First-principles data

## BiAl(BO₃)₂ (space group C2)
AFQMC on cohesion (with the RPA's size correction) results
AFQMC cohesive energy: 5.94 eV atom⁻¹
relative correlation contribution to the cohesive energy: 31.8 %

## Ca₄AsCl₅ (space group C2/m)
AFQMC on cohesion (with the RPA's size correction) results
AFQMC cohesive energy: 4.10 eV atom⁻¹
relative correlation contribution to the cohesive energy: 24 %